Relaxed structures from a DFT study of these cases:
- cleavage on the (111) plane of InSb (F-43m)
- the (111) surface of InSb (F-43m)

They can include metastable forms, forms that only their symmetry keeps from distorting, and reference structures, such as a clean host or a free molecule. Many lattices were held, and may come from another functional. Learned potentials proposed many of the starting structures, and made any amorphous part.

A slab (5 In and 5 Sb atoms), relaxed in r2SCAN with the first 2 atoms held:
10
Lattice="4.6375 0 0 2.3187 4.0162 0 0 0 28.6" pbc="T T F"
Sb 4.637 2.677 13.823
In 0 0 14.77
Sb 0 0 6.158
In 2.319 1.339 7.126
Sb 2.319 1.339 10.023
In 4.637 2.677 10.946
Sb 0 0 17.65
In 2.319 1.339 18.574
Sb 2.319 1.339 21.483
In 4.637 2.677 22.371

A slab (5 In and 5 Sb atoms, net moment 0.9 μB), relaxed in r2SCAN with the first 2 atoms held:
10
Lattice="4.6375 0 0 2.3187 4.0162 0 0 0 28.6" pbc="T T F"
Sb 4.637 2.677 13.823
In 0 0 14.77
Sb 0 0 6.165
In 2.319 1.339 7.127
Sb 2.319 1.339 10.016
In 4.637 2.677 10.949
Sb 0 0 17.644
In 2.319 1.339 18.569
Sb 2.319 1.339 21.461
In 4.637 2.677 22.358

A slab (5 In and 5 Sb atoms, net moment 0.4 μB), relaxed in r2SCAN with the first 2 atoms held:
10
Lattice="4.6375 0 0 2.3187 4.0162 0 0 0 28.6" pbc="T T F"
Sb 4.638 2.679 13.823
In 4.638 0.002 14.77
Sb 2.312 3.987 6.165
In 2.314 1.31 7.129
Sb 2.33 1.336 10.016
In 4.65 2.677 10.948
Sb 4.634 0.008 17.651
In 2.314 1.346 18.596
In 4.637 2.69 20.736
Sb 2.319 1.352 21.632

A slab (20 In and 20 Sb atoms, net moment 2 μB), relaxed in r2SCAN with the first 8 atoms held:
40
Lattice="9.275 0 0 4.6375 8.0324 0 0 0 28.6" pbc="T T F"
Sb 4.638 2.679 13.823
Sb 9.275 2.679 13.823
Sb 6.956 6.696 13.823
Sb 11.594 6.696 13.823
In 0 0.002 14.77
In 4.638 0.002 14.77
In 2.319 4.018 14.77
In 6.956 4.018 14.77
Sb 0 0.002 6.196
Sb 4.638 0.002 6.196
Sb 2.319 4.018 6.196
Sb 6.956 4.018 6.196
In 2.319 1.341 7.128
In 6.956 1.341 7.128
In 4.638 5.357 7.128
In 9.275 5.357 7.128
Sb 2.319 1.341 10.02
Sb 6.956 1.341 10.02
Sb 4.638 5.357 10.02
Sb 9.275 5.357 10.02
In 4.638 2.679 10.946
In 9.275 2.679 10.946
In 6.956 6.696 10.946
In 11.594 6.696 10.946
Sb 0 0.002 17.652
Sb 4.638 0.002 17.652
Sb 2.319 4.018 17.652
Sb 6.956 4.018 17.652
In 2.319 1.341 18.598
In 6.956 1.341 18.598
In 4.638 5.357 18.598
In 9.275 5.357 18.598
In 4.638 2.679 20.734
In 9.275 2.679 20.734
In 6.956 6.696 20.734
In 11.594 6.696 20.734
Sb 2.319 1.341 21.641
Sb 6.956 1.341 21.641
Sb 4.638 5.357 21.641
Sb 9.275 5.357 21.641

A slab (10 In and 10 Sb atoms, net moment 1.1 μB), relaxed in r2SCAN with the first 4 atoms held:
20
Lattice="4.6375 0 0 0 8.0324 0 0 0 28.6" pbc="T T F"
Sb 0 2.679 13.823
Sb 2.319 6.696 13.823
In 0 0.002 14.77
In 2.319 4.018 14.77
Sb 0 0.004 6.194
Sb 2.319 4.021 6.194
In 2.319 1.343 7.136
In 0 5.359 7.136
Sb 2.319 1.34 10.021
Sb 0 5.356 10.021
In 0 2.678 10.953
In 2.319 6.695 10.953
Sb 0 0.01 17.645
Sb 2.319 4.027 17.645
In 2.319 1.347 18.596
In 0 5.363 18.596
In 0 2.69 20.73
In 2.319 6.706 20.73
Sb 2.319 1.355 21.637
Sb 0 5.372 21.637

A slab (10 In and 10 Sb atoms), relaxed in r2SCAN with the first 8 atoms held:
20
Lattice="4.6375 0 0 0 8.0324 0 0 0 32.4" pbc="T T F"
Sb 0 2.677 13.823
Sb 2.319 6.694 13.823
In 0 0 14.77
In 2.319 4.016 14.77
Sb 0 0 17.61
Sb 2.319 4.016 17.61
In 2.319 1.339 18.556
In 0 5.355 18.556
Sb 2.301 0.613 7.163
In 4.619 7.104 7.809
Sb 2.307 1.159 9.98
Sb 4.623 5.273 9.969
In 4.626 2.532 10.943
In 2.304 6.523 11.058
Sb 2.324 1.357 21.314
Sb 0 5.364 21.453
In 0.005 2.633 22.404
In 2.32 6.685 22.462
In 2.311 0.5 24.621
Sb 4.631 2.049 25.218

A slab (20 In and 20 Sb atoms), relaxed in r2SCAN with the first 8 atoms held:
40
Lattice="9.275 0 0 4.6375 8.0324 0 0 0 28.6" pbc="T T F"
Sb 4.635 2.677 13.823
Sb 9.272 2.677 13.823
Sb 6.954 6.694 13.823
Sb 11.591 6.694 13.823
In 4.635 0 14.77
In 9.272 0 14.77
In 6.954 4.016 14.77
In 11.591 4.016 14.77
Sb 2.316 2.235 5.416
Sb 6.954 2.231 5.427
In 4.633 3.491 6.488
In 9.274 3.491 6.488
In 2.316 0.085 7.289
In 6.954 0.083 7.296
Sb 4.635 6.33 7.322
Sb 9.272 6.33 7.322
Sb 2.316 1.265 9.912
Sb 6.954 1.262 9.922
Sb 4.638 5.402 10.047
Sb 9.27 5.402 10.047
In 4.633 2.589 10.9
In 9.274 2.589 10.9
In 6.954 6.735 11.034
In 11.591 6.724 11.034
Sb 4.651 0.018 17.619
Sb 9.257 0.018 17.619
Sb 6.954 4.026 17.617
Sb 11.591 4.021 17.655
In 2.316 1.326 18.553
In 6.954 1.362 18.585
In 4.647 5.375 18.561
In 9.26 5.375 18.561
Sb 2.316 1.087 21.445
Sb 6.954 1.368 21.493
Sb 4.88 5.534 21.455
Sb 9.027 5.534 21.455
In 4.505 2.789 21.659
In 9.403 2.789 21.659
In 11.591 6.571 21.729
In 6.954 6.736 23.46

A slab (20 In and 20 Sb atoms), relaxed in r2SCAN with the first 12 atoms held:
40
Lattice="9.275 0 0 4.6375 8.0324 0 0 0 31.4" pbc="T T F"
In 0.001 0.001 13.823
In 4.638 0.001 13.823
In 2.319 4.017 13.823
In 6.957 4.017 13.823
Sb 0.001 0.001 16.663
Sb 4.638 0.001 16.663
Sb 2.319 4.017 16.663
Sb 6.957 4.017 16.663
In 2.319 1.34 17.61
In 6.957 1.34 17.61
In 4.638 5.356 17.61
In 9.276 5.356 17.61
In 2.325 4.01 7.658
Sb 6.957 1.333 8.763
Sb 2.317 1.473 9.14
Sb 4.52 5.277 9.143
Sb 9.4 5.281 9.136
In 6.96 6.687 9.726
In 4.798 2.574 10.112
In 9.112 2.582 10.111
In 11.598 6.875 10.11
Sb 6.957 6.694 12.719
Sb 4.639 2.676 12.929
Sb 9.274 2.676 12.929
Sb 11.595 6.698 12.929
Sb 2.307 1.34 20.441
Sb 6.959 1.337 20.442
Sb 4.643 5.373 20.441
Sb 9.278 5.359 20.468
In 4.632 2.687 21.367
In 9.269 2.672 21.453
In 6.954 6.707 21.451
In 11.608 6.701 21.455
Sb 4.633 2.674 24.246
Sb 9.271 2.307 24.32
Sb 6.635 6.872 24.318
Sb 11.905 6.874 24.323
In 9.269 7.816 24.35
In 7.138 4.118 24.351
In 11.404 4.119 24.354
